First-principles data

Q: What does r2SCAN give for LaGd2Mg3Ir2Pt (Amm2, No. 38)?
A: The shortest Mg–Pt distance is 2.67 Å, the shortest Mg–Ir distance is 2.80 Å, the shortest Gd–Ir distance is 2.99 Å and the shortest La–Ir distance is 3.02 Å.

Q: What does r2SCAN+rVV10 give for C11H5F4NO (P-1)?
A: The shortest H–N distance is 1.02 Å, the shortest C–H distance is 1.08 Å, the shortest C–O distance is 1.25 Å, the shortest C–F distance is 1.32 Å and the first-neighbor distance r(C–C) is 1.37 Å.

Task: estimate the r2SCAN+rVV10 result for C3HAg2N3O3 (C2/c, No. 15).
Answer: shortest N–H distance 1.03 Å, shortest C–O distance 1.25 Å, shortest C–N distance 1.35 Å, shortest Ag–N distance 2.09 Å and shortest Ag–O distance 2.21 Å

Task: estimate the r2SCAN+rVV10 result for C18H12N2O2 (P-1, No. 2).
Answer: shortest C–H distance 1.08 Å, shortest C–N distance 1.32 Å, first-neighbor distance r(C–C) 1.36 Å and shortest C–O distance 1.36 Å

Task: estimate the r2SCAN result for CaP (P-6m2, No. 187).
Answer: first-neighbor distance r(P–P) 2.35 Å and shortest Ca–P distance 2.83 Å

Task: estimate the r2SCAN+rVV10 result for antiperovskite K3OI.
Answer: shortest K–O distance 2.62 Å and shortest K–I distance 3.71 Å

Q: What does r2SCAN give for SnP4O12 (Pbcn, No. 60)?
A: The shortest P–O distance is 1.45 Å and the shortest Sn–O distance is 2.00 Å.

Q: What does r2SCAN+rVV10 give for Mg(BC4N4)2·6H2O (P-1, No. 2)?
A: The shortest O–H distance is 0.96 Å, the shortest C–N distance is 1.15 Å, the shortest B–C distance is 1.58 Å and the shortest Mg–O distance is 2.03 Å.

Task: estimate the r2SCAN+U result for KBaUBr6 (P-31c).
Answer: shortest U–Br distance 2.93 Å, shortest Ba–Br distance 3.23 Å and shortest K–Br distance 3.34 Å

Task: estimate the r2SCAN result for Na2LaReN4 (Pmn2_1, No. 31).
Answer: shortest Re–N distance 1.80 Å, shortest La–N distance 2.31 Å and shortest Na–N distance 2.31 Å

Task: estimate the r2SCAN result for Sc2Mg3Zr (P4/mmm, No. 123).
Answer: shortest Mg–Zr distance 3.07 Å and shortest Sc–Mg distance 3.07 Å

Q: What does r2SCAN give for CaGa2Se4 (Fddd, No. 70)?
A: The shortest Ga–Se distance is 2.38 Å and the shortest Ca–Se distance is 3.13 Å.

Task: estimate the r2SCAN result for Sr2Rh5Si4 (Fmmm, No. 69).
Answer: shortest Rh–Si distance 2.36 Å and shortest Sr–Si distance 3.30 Å

Task: estimate the r2SCAN+U result for NaVCl3 (C2/c, No. 15).
Answer: shortest V–Cl distance 2.47 Å and shortest Na–Cl distance 2.68 Å

Task: estimate the r2SCAN result for CuZnW2O8 (P1, No. 1).
Answer: shortest W–O distance 1.77 Å, shortest Cu–O distance 1.96 Å and shortest Zn–O distance 2.01 Å

Q: What does r2SCAN give for ordered Y4Sn2.5Ge0.5 (I-4, No. 82)?
A: The shortest Y–Ge distance is 2.96 Å and the shortest Y–Sn distance is 3.05 Å.

Task: estimate the r2SCAN result for Ca5NbN5 (Cm, No. 8).
Answer: shortest Nb–N distance 1.92 Å and shortest Ca–N distance 2.30 Å

Task: estimate the r2SCAN+rVV10 result for TaNi2Se2S (P2_1/m, No. 11).
Answer: shortest Ni–S distance 2.22 Å, shortest Ni–Se distance 2.35 Å and shortest Ta–S distance 2.35 Å

Q: What does r2SCAN give for CoCuSn4 (C2/c, No. 15)?
A: The shortest Co–Sn distance is 2.57 Å and the shortest Cu–Sn distance is 2.61 Å.

Q: What does r2SCAN+rVV10 give for HgTaSe2 (P-6m2, No. 187)?
A: The shortest Ta–Se distance is 2.59 Å and the shortest Hg–Se distance is 3.31 Å.

Q: What does r2SCAN give for Ba2BiOsO6 (R-3, No. 148)?
A: The shortest Os–O distance is 1.97 Å, the shortest Bi–O distance is 2.31 Å and the shortest Ba–O distance is 2.77 Å.

Q: What does r2SCAN give for YSc5Pd4 (P4/mmm, No. 123)?
A: The shortest Sc–Pd distance is 2.84 Å and the first-neighbor distance r(Y–Y) is 3.31 Å.

Q: What does r2SCAN give for ScHf3Pt4 (Pm, No. 6)?
A: The shortest Hf–Pt distance is 2.70 Å and the shortest Sc–Pt distance is 2.73 Å.

Task: estimate the r2SCAN result for SrPH (R3m, No. 160).
Answer: shortest P–H distance 1.44 Å and shortest Sr–H distance 2.70 Å

Q: What does r2SCAN give for AgS2 (Cc, No. 9)?
A: The first-neighbor distance r(S–S) is 2.04 Å and the shortest Ag–S distance is 2.49 Å.

Q: What does r2SCAN give for CaPb3Cl4F4 (P4mm, No. 99)?
A: The shortest Ca–F distance is 2.38 Å, the shortest Pb–F distance is 2.52 Å, the shortest Ca–Cl distance is 3.06 Å and the shortest Pb–Cl distance is 3.06 Å.

Q: What does r2SCAN+rVV10 give for Cs2KInCl5 (Cmc2_1, No. 36)?
A: The shortest In–Cl distance is 2.55 Å, the shortest K–Cl distance is 3.08 Å and the shortest Cs–Cl distance is 3.36 Å.

Q: What does r2SCAN+rVV10 give for Au2In2Se3S (C2)?
A: The shortest Au–S distance is 2.35 Å, the shortest Au–Se distance is 2.44 Å and the shortest In–Se distance is 2.55 Å.

Q: What does r2SCAN give for Rb3LaTe2O9 (P6_3/mmc, No. 194)?
A: The shortest Te–O distance is 1.88 Å, the shortest La–O distance is 2.39 Å and the shortest Rb–O distance is 3.02 Å.

Q: What does r2SCAN give for Sc8CoAg2 (Cm, No. 8)?
A: The shortest Sc–Co distance is 2.35 Å and the shortest Sc–Ag distance is 2.74 Å.

Task: estimate the r2SCAN result for Rb3Cd2F7 (I4/mmm, No. 139).
Answer: shortest Cd–F distance 2.20 Å and shortest Rb–F distance 2.73 Å

Q: What does r2SCAN+rVV10 give for C15H14N4O6 (P-1, No. 2)?
A: The shortest H–N distance is 1.02 Å, the shortest C–H distance is 1.08 Å, the shortest O–N distance is 1.23 Å, the shortest C–N distance is 1.29 Å, the shortest C–O distance is 1.35 Å and the first-neighbor distance r(C–C) is 1.36 Å.